When an isolated Li⁰–Hf⁰ atom pair (zero of energy at infinitely separated atoms, lowest electronic state obtained) is calculated with scalar-relativistic ωB97M-V (remark: not checked against measurements; lacks spin-orbit coupling, which matters here), the interaction energy (1.3 Å apart) is 9.050 eV, the interaction energy (1.4 Å apart) is 6.208 eV, the interaction energy (1.5 Å apart) is 4.379 eV, the interaction energy (1.6 Å apart) is 3.169 eV, the interaction energy (1.8 Å apart) is 1.748 eV and the interaction energy (2 Å apart) is 0.707 eV.
We ran rev-vdW-DF2 on r2SCAN+rVV10 geometries on one Cu atom on free-standing monolayer h-BN with a four-atom hole (one N and its three neighbours) whose 6 rim atoms are replaced by O (remark: the same calculation in r2SCAN+rVV10 missed its lab check) and found that its binding energy (at its deepest site, against the free atom, positive if bound) is 0.25 eV, its energy relative to the free atom (at the transition state for passing through) is 0.25 eV, its energy relative to an adatom on the pristine sheet (at its deepest site) is 0.10 eV and its energy relative to an adatom on the pristine sheet (at the transition state for passing through) is 0.60 eV.
When the gas-phase dissociation SnH3Me → SnH2Me + H is calculated with CCSD(T)//ωB97X-D3(BJ) (remark: not checked against measurements), the bond dissociation energy at 0 K is 3.24 eV.
When the reaction Si₂* → 2 Si* on Al-terminated Al₃Ta(110) is calculated with rev-vdW-DF2 (remark: not checked against measurements), the reaction energy (each species adsorbed separately) is 0.72 eV.
When adsorbed MoO on Mo(110) with preadsorbed O at 10.7 atoms/nm² (slab area 1.12 × 10⁻¹⁴ cm² per cell) is calculated with RPBE//rev-vdW-DF2 (remark: the same calculation in rev-vdW-DF2 missed its lab check on clean surfaces; the layer rearranges into a higher form than its reference, and a lower one may exist; an adsorbed state may be short-lived; the layer has a lower arrangement that the search missed), the formation energy (against Mo(s), H2O(g) and H2(g)) is 1.20 eV and the change in adsorption energy from the clean surface (positive if weaker) is 1.09 eV.
When a C atom (in C3H9NSi; bonded to 3 H and N; one of 2 alike) of the adsorbed product of the step O-SiMe2(NMe2)* + H → O-SiMe(NMe2)* + CH4 (earlier: SiMe2(NMe2)2 binds at O-H and loses NMe2 as HNMe2) on (101)-oriented α-cristobalite SiO₂ with a single-silanol surface concentration of 4.9 × 10¹⁴ cm⁻² (surface concentration Γ = 0.61 nm⁻²) is calculated with PBEsol ΔSCF on r2SCAN+rVV10 geometries (remark: not checked against measurements; the product may have lower forms), the core-level C 1s binding-energy shift (relative to C bonded to 3 H and N in gaseous SiMe2(NMe2)2) is 0.19 eV.
We ran r2SCAN+rVV10 on an atomic H adsorbate on dimer-reconstructed Si(100)-(2×1) carrying one Cl per dimer atom (at an adsorbate coverage of 0.85 per square nanometre) (remark: a bond of the surface opens) and found that its shortest bond from adsorbate H to surface Si is 1.49 Å.
We ran LDA on wurtzite AlN alloyed with Y at 25% of cation sites, where Y-containing and Y-free basal cation planes alternate (fully relaxed Al₃₆Y₁₂N₄₈ supercell, single-domain) (remark: the same calculation in r2SCAN+rVV10 missed its lab check) and found that its piezoelectric constant d33 is 10.1 pm/V, its piezoelectric constant d31 is -4.4 pm/V, its piezoelectric constant d15 is -8.0 pm/V and its piezoelectric constant d33,f of a clamped film (along c) is 6.05 pm/V.
We ran r2SCAN-D4//ωB97X-D3(BJ) on the gas-phase dissociative ionization e⁻ + Ta(O)Me → TaMe⁺ + O + 2 e⁻ (remark: not checked against measurements) and found that its thermochemical threshold energy at 0 K is 14.97 eV.
When tantalum-site silver (Ag(Ta)) in B-Ta₂O₅ (C2/c) is calculated with r2SCAN with HSE06 band edges (remark: a further charge may be stable; a lower state may be missing; the carriers may be the host's own; a charge may not be stable), the highest stable charge is 4 e.
We ran transition-state theory on rev-vdW-DF2//r2SCAN+rVV10 on the reaction O-[C3H7Cl2Si]* + MoO2Cl2 → O-MoOCl2(O[C3H7Cl2Si])* at a full inhibitor layer of trichloro(propyl)silane (bound by Si(nPr)Cl3 + H* → SiC3H7Cl2* + HCl; 2.7 per nm²), less one molecule per cell, on amorphous Al2O3 with 7.2 OH per nm² (1.11 nm² cell, gas at 10 Pa) (remark: not checked against measurements; from a constrained structure, not a true saddle; one patch of a glass that a learned potential made; the product can fall back, so it assumes a further step that takes 1 s; the slab has a lower form; with estimated vibrations) and found that its log10 of the net rate per site in s⁻¹, ignoring competing reactions (250 °C) is -7.3, its log10 of the net rate per site in s⁻¹, ignoring competing reactions (400 °C) is -8.9 and its log10 of the net rate per site in s⁻¹, ignoring competing reactions (550 °C) is -9.9.
When nitrogen in an interstitial position (Nᵢ) in 3C-GaP is calculated with HSE06 (remark: a lower state may be missing; this method missed its lab check), the transition level above valence band (+1/0) is 0.45 eV, the transition level below conduction band (+1/0) is 1.81 eV, the transition level above valence band (0/-1) is 1.44 eV and the transition level below conduction band (0/-1) is 0.82 eV.
We ran HSE06 on r2SCAN+rVV10 geometries on tetragonal (P42/nmc) HfO2 with Ba on 3.12% of the cation sites and compensating vacancies on 1.56% of the O sites (clamped to the polar phase's (111) plane at +2% biaxial strain, in its own lowest orientation, one quasi-random Hf31BaO63 cell) (remark: not checked against measurements; the tetragonal cell is distorted, and is tetragonal only on average) and found that its highest filled level relative to the polar Pca21 film's (aligned at the anions) is 0.00 eV and its lowest empty level relative to the polar Pca21 film's (aligned at the anions) is 0.28 eV.
We ran r2SCAN+rVV10 on the etch step *AsH + HBr(g) → Br (on 2 Ga) + *AsH-H (HBr splitting its H-Br bond) on GaAs(100)-(2×2), ending in As dimers with one H each (periodic surface cell, 1.28 nm² in area) and found that its As-H distance at the transition state (a bond that the reaction forms) is 1.70 Å, its Br-H distance at the transition state (a bond that the reaction breaks) is 1.83 Å and its lower bound on the transition state's imaginary frequency is 223 cm-1.
We ran optB88-vdW//rev-vdW-DF2 on the dissociation of Ta(NH)Cl* into Ta(NH)* and Cl* on N-terminated ε-TaN(101̄1) (remark: this method puts whole depositions too far uphill) and found that its reaction energy (each species adsorbed separately) is 0.22 eV.
When an O atom (bonded to 4 Zn; 3.07 Å from the defect) at an O vacancy holding one H (charge -1; as H on metal; the missing O was bonded to 1 Ga and 3 Zn; nearest metals Zn at 1.4 Å, Zn at 1.4 Å, Zn at 1.6 Å, Zn at 3.4 Å and Zn at 3.4 Å) in a-In–Ga–Zn–O with cation ratio In:Ga:Zn = 1:3:6 is calculated with HSE06 on r2SCAN geometries (remark: such values missed their lab check; a learned potential made the glass; metals trap two of the electrons, and in HSE06 such forms are almost never as stable as charge +1; the sign means little, as η is near 1), the quadrupole coupling C_Q of ¹⁷O is 2.19 MHz.
When H2O adsorbed on a full inhibitor layer of aniline (bound by aniline + OH* → C6H6N* + H2O; 2.7 per nm²) on amorphous TiO₂ with 4.1×10¹⁴ OH/cm² (1.46 nm² of surface per supercell) is calculated with r2SCAN+rVV10 (remark: one patch of a glass that a learned potential made), the shortest distance from the molecule's H to the surface's O is 1.91 Å and the net Bader charge of the adsorbed molecule is 0.00 e.
We ran PBEsol on wurtzite ZnO with Ga on 4.17% of the cation sites and compensating vacancies on 2.08% of the cation sites (stress-free, one quasi-random Zn45Ga2O48 cell) (remark: the same calculation in r2SCAN+rVV10 missed its lab check) and found that its optical permittivity perpendicular to c is 5.15 and its optical permittivity along c is 5.19.
We ran B3LYP-D4/C-PCM with no outer waters on the [Ca(NO₃)(H₂O)₆]⁺ cation in water (distorted dodecahedral, singlet, ligand bound by 2 O; ligand, in any protonation state: nitrate) and found that its shortest bond length from Ca to the ligand's O is 2.497 Å, its longest bond length from Ca to the ligand's O is 2.597 Å, its shortest bond length from Ca to water is 2.418 Å and its longest bond length from Ca to water is 2.466 Å.
When Br atom loss from gaseous CFBrI₂ to form CFI₂ is calculated with r2SCAN-D4//ωB97X-D3(BJ) (remark: not checked against measurements), the bond dissociation energy at 0 K is 2.30 eV.
When the gas-phase reaction WF5(SH) → WF5 + SH is calculated with a collision-limit estimate on CCSD(T)//PBE0-D3(BJ) (remark: not checked against measurements), the log10 of an upper bound on the high-pressure rate constant in s⁻¹ (200 °C) is -6.9, the log10 of an upper bound on the high-pressure rate constant in s⁻¹ (300 °C) is -2.5 and the log10 of an upper bound on the high-pressure rate constant in s⁻¹ (400 °C) is 0.5.
When gaseous ReI (name: rhenium monoiodide) is calculated with ωB97M-V//ωB97X-D3(BJ) (remark: a ground state's spin is unsure), the ground-state spin multiplicity is 7.
When a C atom (bonded to O and 2 C) of intact adsorbed hexafluoroacetylacetone (enol) on Ir(111) with one fcc-bound O atom per four top-layer Ir atoms (2×2 periodicity) (surface concentration Γ = 0.98 nm⁻²) is calculated with r2SCAN ΔSCF on r2SCAN+rVV10 geometries (remark: not checked against measurements; a bond of the surface opens), the core-level C 1s binding-energy shift (relative to C bonded to O and 2 C in gaseous Hhfac, 1.23, 1.43 and 1.54 Å from its heavy neighbours, after adding the adsorbate-free surface's work function) is -3.33 eV, the initial-state part of the C 1s shift (relative to C bonded to O and 2 C in gaseous Hhfac, 1.23, 1.43 and 1.54 Å from its heavy neighbours, after adding the adsorbate-free surface's work function) is 0.72 eV and the final-state (screening) part of the C 1s shift (relative to C bonded to O and 2 C in gaseous Hhfac, 1.23, 1.43 and 1.54 Å from its heavy neighbours, after adding the adsorbate-free surface's work function) is -4.05 eV.
When Si–Ge oxidation by HO₂⁻(aq) in SiGe modeled as the SiH₂(GeH₃)-GeH₃ cluster (microsolvated by 3 additional H2O, c(etchant) = 1 mol/L, oxidation in multiple steps) is calculated with ωB97M-V/SMD//B3LYP-D4 (remark: this method missed its lab check; ωB97M-V's barriers for Ge and SiGe are far above those from measured etch rates), the Gibbs energy barrier at 25 °C (largest rise from the reactants or any minimum reached first) is 57.0 kJ/mol, the log10 of the Eyring rate per bond in s⁻¹ (25 °C, 1 mol/L of etchant) is 2.8 and the log10 of the second-order Eyring rate constant per bond in L mol⁻¹ s⁻¹ (25 °C, dilute limit) is 2.8.
When the gas-phase dissociative electron attachment e⁻ + SnMe2Cl2 → SnMeCl2⁻ + CH3 is calculated with B2GP-PLYP-D3(BJ)//ωB97X-D3(BJ) (remark: not checked against measurements), the thermochemical threshold energy at 0 K is -0.29 eV.
When monoclinic (P21/c) Hf0.5Zr0.5O2 (clamped to the polar phase's (111) plane at -2% biaxial strain, in its own lowest orientation, one quasi-random Hf16Zr16O64 cell) is calculated with PBEsol (remark: not checked against measurements; the monoclinic phase is strongly distorted), the shortest edge of the pseudocubic cell is 5.038 Å, the middle edge of the pseudocubic cell is 5.152 Å and the longest edge of the pseudocubic cell is 5.349 Å.
When the initial uptake of MoOCl4 after the inhibitor aniline (100 Pa; a full layer wherever it stays) on bare TiN(100) versus amorphous SiO2 with 4.1 OH per nm² (precursor at 10 Pa) is calculated with transition-state theory on rev-vdW-DF2//r2SCAN+rVV10 (no better than guessing on published processes) (remark: this method missed its lab check on sticking probabilities; first steps on ideal surfaces, not a film's selectivity; one patch of a glass that a learned potential made; the limits are for a further step that takes 1 s or no time; the slab has a lower form; this approach missed its lab check on selectivity; uptake on TiN(100) is rough), the lower limit of log10 of the uptake rate on TiN(100) over that on SiO2 (250 °C) is -11.8, the lower limit of log10 of the uptake rate on TiN(100) over that on SiO2 (400 °C) is -12.2, the lower limit of log10 of the uptake rate on TiN(100) over that on SiO2 (550 °C) is -12.4, the upper limit of log10 of the uptake rate on TiN(100) over that on SiO2 (250 °C) is -5.1, the upper limit of log10 of the uptake rate on TiN(100) over that on SiO2 (400 °C) is -4.2 and the upper limit of log10 of the uptake rate on TiN(100) over that on SiO2 (550 °C) is -3.6.
When the gas-phase dissociation VO2Cl → VO2 + Cl is calculated with ωB97M-V//ωB97X-D3(BJ) (remark: not checked against measurements; unsure, as CCSD(T) disagrees), the bond dissociation energy at 0 K is 4.11 eV.
When a bilayer of WSSe (Se-W-S from the bottom) on WSe2 in AbA BcB stacking (sites lettered from the bottom, anions in capitals, strained to a common lattice) is calculated with HSE06 on r2SCAN+rVV10 geometries (remark: not checked against measurements), the valence band maximum relative to the vacuum above (at Γ) is -6.054 eV, the share of the valence band maximum on layer 1 from the bottom is 19 %, the share of the valence band maximum on layer 2 from the bottom is 81 %, the conduction band minimum relative to the vacuum above (at K) is -4.189 eV, the share of the conduction band minimum on layer 1 from the bottom is 0.00 % and the share of the conduction band minimum on layer 2 from the bottom is 100 %.
We ran r2SCAN+rVV10//rev-vdW-DF2 on pyrite PtP₂ (remark: not checked against measurements) and found that its harmonic free energy of formation at 200 °C (from solid Pt and black phosphorus) is -0.755 eV/atom, its harmonic free energy of formation at 300 °C (from solid Pt and black phosphorus) is -0.747 eV/atom and its harmonic free energy of formation at 400 °C (from solid Pt and black phosphorus) is -0.738 eV/atom.
We ran ωB97M-V//ωB97X-D3(BJ) on the gas-phase dissociation YMe2(OH)⁺ → YMe2⁺ + OH (remark: not checked against measurements) and found that its dissociation energy at 0 K is 3.42 eV.
We ran ωB97M-V//PBE0-D3(BJ) on the gas-phase reaction Ti(OMe)4 + H2 → TiH(OMe)3 + MeOH (remark: not checked against measurements) and found that its reaction enthalpy at 298 K is 129.2 kJ/mol, its Gibbs energy of reaction at 298 K and 1 bar is 117 kJ/mol, its Gibbs energy of reaction at 500 K and 1 bar is 107 kJ/mol and its Gibbs energy of reaction at 700 K and 1 bar is 97 kJ/mol.